DFT results

Task: estimate the r2SCAN+rVV10 result for tetrakis(dimethylamido)hafnium adsorbed on a full inhibitor layer of butanoic acid (bound by nPrCOOH + OH* → C4H7O2* + H2O; 5.0 per nm²), less one molecule per cell, on amorphous HfO2 with 6.7 OH/nm² (1.19 nm² supercell) (remark: not checked against measurements; one patch of a glass that a learned potential made).
Answer: molecular adsorption energy (negative if bound) -0.86 eV

Q: What does r2SCAN+rVV10 give for dicobalt hexacarbonyl tert-butylacetylene adsorbed on a full inhibitor layer of butanethiol (bound by BuSH → C4H9S* + ½ H2; 5.6 per nm²), less one molecule per cell, on clean TiN(100) surface (1.78 nm² supercell) (remark: not checked against measurements; its electronic state is in doubt; the reference layer relaxed to a lower form)?
A: The molecular adsorption energy (negative if bound) is -0.61 eV.

Q: What does r2SCAN+rVV10 give for the reaction C6H18NSi2* + H2 → SiMe3(NHSiMe3) + H* at a full inhibitor layer of hexamethyldisilazane (bound by SiMe3(NHSiMe3) → Si2C6H18N* + ½ H2; 1.9 per nm²) on bare Ru(0001) surface (1.57 nm² supercell) (remark: this method missed its lab check on layers' densities and losses; a barrierless path may exist; a higher saddle may lie on the way)?
A: The transition-state energy (relative to the separated reactants) is 0.10 eV and the largest barrier from a minimum on the path itself is 1.30 eV.

Task: estimate the r2SCAN+rVV10 result for the reaction MoO2Cl2 → MoOCl2* + O* on clean NiSi(010) (Pnma setting, b the shortest axis) (1.13 nm² supercell) (remark: other bonds change too; the slab has a lower form).
Answer: Bader charge of the reacting Si atom at the transition state 1.14 e, Bader charge of the reacting Mo atom at the transition state 1.20 e and Bader charge of the reacting O atom at the transition state -1.39 e

Task: estimate the transition-state theory on HSE06-D3(BJ)//r2SCAN+rVV10 result for the reaction O-[C3H9Si]* + NiCp2 → O-Ni(C5H5)* + [C3H9Si]C5H5 (NiCp2 = bis(cyclopentadienyl)nickel) at a full inhibitor layer of (dimethylamino)trimethylsilane (bound by SiMe3(NMe2) + H* → SiC3H9* + C2H7N; 2.8 per nm²) on amorphous SiO2 with 4.1 OH/nm² (A = 1.45 nm², P = 10 Pa) (remark: not checked against measurements; one patch of a glass that a learned potential made; the slab has a lower form; with estimated vibrations).
Answer: log10 of the rate constant of the reaction from the adsorbed state in s⁻¹ (250 °C) -19.9

Task: estimate the optB88-vdW//r2SCAN+rVV10 result for MoOCl4 adsorbed on W(110) surface covered by half a monolayer of oxygen on triply coordinated sites in a (2×1) pattern (1.13 nm² supercell) (remark: not checked against measurements; a structure isn't fully relaxed; includes a rearrangement of the surface).
Answer: molecular adsorption energy (negative if bound) -2.37 eV

Task: estimate the rev-vdW-DF2//r2SCAN+rVV10 result for the reaction O-H* + MoCl5 → O-MoCl4* + HCl on Si(100)(2×1) saturated with one OH/H pair per dimer (all OH on one side of the row) (1.18 nm² supercell) (remark: r2SCAN+rVV10 missed its lab check on barriers; a lower, reacted state exists; includes a surface proton's move; other bonds change too).
Answer: activation barrier (from the adsorbed state) 0.72 eV

Task: estimate the transition-state theory on r2SCAN+rVV10 result for the reaction O-H* + MoO2Cl2 → O-MoO2Cl* + HCl at a full inhibitor layer of trimethoxy(phenyl)silane (bound by SiPh(OMe)3 + H* → SiC8H11O2* + CH4O; 1.8 per nm²) on amorphous Al2O3 with 7.2 OH/nm² (A = 1.11 nm², P = 10 Pa) (remark: not checked against measurements; one patch of a glass that a learned potential made; the slab has a lower form; with estimated vibrations).
Answer: Arrhenius activation energy of the reaction from the adsorbed state (400 °C) 0.90 eV, log10 of the prefactor of the reaction from the adsorbed state in s⁻¹ (400 °C) 13.2, log10 of the rate constant of the reaction from the adsorbed state in s⁻¹ (400 °C) 6.5, log10 of the reverse rate constant in s⁻¹ (400 °C) 12.5 and log10 of the reaction probability per collision (400 °C) -5.9

Q: What does r2SCAN+rVV10 give for the reaction C2H5O* + H2 → EtOH + H* at a full inhibitor layer of ethanol (bound by EtOH + OH* → C2H5O* + H2O; 5.7 per nm²) on wurtzite-type CoO(0001) surface with a bridging OH coverage of 5.7 nm⁻² (model of the native oxide of Co) (1.40 nm² supercell) (remark: this method missed its lab check on layers' densities and losses; includes a rearrangement of the surface; the reference surface relaxed to a lower form)?
A: The activation barrier (from the adsorbed state) is 0.58 eV.

Q: What does HSE06-D3(BJ)//r2SCAN+rVV10 give for the reaction HfCp(NMe2)3 → Hf(C5H5)(NMe2)2* + NMe2* (with further changes of bonds; HfCp(NMe2)3 = (cyclopentadienyl)tris(dimethylamido)hafnium) on amorphous InGaZnO4 with 6.9 OH/nm² (1.16 nm² supercell) (remark: not checked against measurements; one patch of a glass that a learned potential made; other bonds change too; the slab has a lower form)?
A: The reaction energy (from the separated reactants to the adsorbed products) is -1.36 eV.

Q: What does rev-vdW-DF2//r2SCAN+rVV10 give for the reaction [C4H9O3P]H* + Ru(EtCp)2 → [C4H9O3P]Ru(EtCp)* + EtCpH (Ru(EtCp)2 = bis(ethylcyclopentadienyl)ruthenium) at a full inhibitor layer of butylphosphonic acid (bound by BuPO3H2 + OH* → PC4H10O3* + H2O; 3.8 per nm²), less one molecule per cell, on native-oxide model for ruthenium consisting of a disordered RuO2 layer on Ru(0001) with 3.8 OH per square nanometre (1.57 nm² supercell) (remark: not checked against measurements; from a constrained structure, not a true saddle; its electronic state is in doubt; one patch of a glass that a learned potential made; the reference layer relaxed to a lower form)?
A: The transition-state energy (relative to the separated reactants) is 1.55 eV and the activation barrier (from the adsorbed state) is 2.33 eV.

Task: estimate the transition-state theory on optB88-vdW//r2SCAN+rVV10 result for MoO2Cl2 adsorbed on a full inhibitor layer of butylphosphonic acid (bound by BuPO3H2 → PC4H10O3* + ½ H2; 5.4 per nm²), less one molecule per cell, on bare Co(0001) surface (1.47 nm² supercell) (remark: not checked against measurements; it binds more strongly between the inhibitors; rates may be too high at low temperature; with estimated vibrations).
Answer: Arrhenius activation energy of molecular desorption (400 °C) 0.76 eV, log10 of the rate constant of molecular desorption in s⁻¹ (250 °C) 9.1, log10 of the rate constant of molecular desorption in s⁻¹ (400 °C) 10.7 and log10 of the rate constant of molecular desorption in s⁻¹ (550 °C) 11.8

Q: What does transition-state theory on rev-vdW-DF2//r2SCAN+rVV10 give for the reaction [C4H9S]* + AlCl3 → Cl* + [C4H9S]AlCl2 at a full inhibitor layer of butanethiol (bound by BuSH → C4H9S* + ½ H2; 5.9 per nm²) on bare Mo(110) (1.54 nm² cell, gas at 10 Pa) (remark: not checked against measurements; from a constrained structure, not a true saddle; the products lie above the transition state; the top may be a constrained point on the way into the layer; with estimated vibrations)?
A: The Arrhenius activation energy of the reaction from the adsorbed state (250 °C) is 2.35 eV, the log10 of the rate constant of the reaction from the adsorbed state in s⁻¹ (250 °C) is -10.0 and the log10 of the reaction probability per collision (250 °C) is -23.1.

Task: estimate the r2SCAN+rVV10 result for the reaction Ru(C5H5)(CO)2* + H2 → RuH(CO)2* + CpH on amorphous WO3 with 4.1 OH per nm² (a model of tungsten's native oxide), carrying the product of O-H* + RuCpEt(CO)2 → O-Ru(C5H5)(CO)2* + C2H6 (1.46 nm² supercell) (remark: not checked against measurements; a lower path may exist; one patch of a glass that a learned potential made; the precursor's own reaction is doubtful).
Answer: activation barrier (from the adsorbed state) 1.93 eV and transition-state energy (relative to the separated reactants) 1.83 eV

Task: estimate the r2SCAN+rVV10 result for the reaction O-H* + MoCp2H2 → O-MoH(C5H5)2* + H2 (MoCp2H2 = bis(cyclopentadienyl)dihydridomolybdenum) on amorphous Ta2O5 with 4.7 OH per nm² (1.27 nm² cell) (remark: this method missed its lab check on barriers; a lower path may exist; a structure isn't fully relaxed; one patch of a glass that a learned potential made; the slab has a lower form).
Answer: activation barrier (from the adsorbed state) 1.40 eV and transition-state energy (relative to the separated reactants) 0.07 eV

Q: What does transition-state theory on HSE06-D3(BJ)//r2SCAN+rVV10 give for the reaction PCl3 → PCl2* + Cl* on Ge(100)-(2×1):H with one H per dimer atom (A = 1.28 nm², P = 10 Pa) (remark: r2SCAN+rVV10 missed its lab check on sticking probabilities; a structure isn't fully relaxed; an approximate top, which may be no true saddle; other bonds change too; the product can fall back, so it assumes a further step that takes 1 s; the saddle may be that of another motion)?
A: The log10 of the net rate per site in s⁻¹, ignoring competing reactions (150 °C) is -11.9, the log10 of the net rate per site in s⁻¹, ignoring competing reactions (250 °C) is -9.6, the log10 of the net rate per site in s⁻¹, ignoring competing reactions (350 °C) is -8.2 and the log10 of the net rate per site in s⁻¹, ignoring competing reactions (450 °C) is -8.2.

Task: estimate the optB88-vdW//r2SCAN+rVV10 result for the reaction Ru(tmm)(CO)3 → RuC7H6O3* (in which the surface's O-H bond parts; Ru(tmm)(CO)3 = tricarbonyl(trimethylenemethane)ruthenium) at a full inhibitor layer of (dimethylamino)trimethylsilane (bound by SiMe3(NMe2) + H* → SiC3H9* + C2H7N; 2.8 per nm²), less one molecule per cell, on hydroxylated wz-ZnO(0001) slab with a bridging OH surface density of 5.6 nm⁻² (1.44 nm² supercell) (remark: not checked against measurements; other bonds change too; the polar slab has an unscreened field).
Answer: reaction energy (from the separated reactants to the adsorbed products) -1.23 eV

Q: What does optB88-vdW//r2SCAN+rVV10 give for the reaction HfCp(NMe2)3 → C11H22HfN3* + H* (by C-H scission; HfCp(NMe2)3 = (cyclopentadienyl)tris(dimethylamido)hafnium) on bare Cu(100) surface (1.01 nm² supercell) (remark: not checked against measurements)?
A: The reaction energy (from the separated reactants to the adsorbed products) is -0.66 eV.

Task: estimate the r2SCAN+rVV10 result for the reaction Ru(cymene)(chd·H)* + H2 → RuH(cymene)(chd·H)* + H* (with that H on an atom that held the fragment) on hydroxylated monoclinic ZrO2(-111), with 4.5 bridging OH per nm², carrying the product of O-H* + Ru(cymene)(chd) → O-Ru(cymene)(chd·H)* (1.33 nm² supercell) (remark: not checked against measurements).
Answer: reaction energy (from the separated reactants to the adsorbed products) -0.09 eV

Task: estimate the optB88-vdW//r2SCAN+rVV10 result for MoCl5 adsorbed on a full inhibitor layer of pyridine (bound by pyridine → C5H4N* + ½ H2; 4.2 per nm²) on bare Pt(111) (1.67 nm² cell) (remark: not checked against measurements; the adsorbed precursor is ionized, so this holds only at about one per cell).
Answer: molecular adsorption energy (negative if bound) -2.14 eV

Q: What does transition-state theory on HSE06-D3(BJ)//r2SCAN+rVV10 give for the reaction Ru(tmm)(CO)3 → Ru(tmm)(CO)2* + CO (Ru(tmm)(CO)3 = tricarbonyl(trimethylenemethane)ruthenium) on β-Si3N4(0001) with 6.0 Cl and 6.0 NH per nm² (1.50 nm² cell, gas at 10 Pa) (remark: r2SCAN+rVV10 missed its lab check on sticking probabilities)?
A: The Arrhenius activation energy of the reaction from the adsorbed state (250 °C) is 1.81 eV, the log10 of the rate constant of the reaction from the adsorbed state in s⁻¹ (250 °C) is -3.7, the log10 of the reverse rate constant in s⁻¹ (250 °C) is 9.3 and the log10 of the reaction probability per collision (250 °C) is -17.4.

Task: estimate the r2SCAN+rVV10 result for SiH3Cl adsorbed on Si0.5Ge0.5(100)-(2×1), with one Cl on each dimer atom (1.22 nm² cell) (remark: one random arrangement of the alloy).
Answer: change in the cell's dipole moment on adsorption (positive if its positive end points outward) -0.02 e Å, zero-point correction to the adsorption energy 0.02 eV and harmonic entropy of adsorption (250 °C, 1 bar) -124 J/(mol K)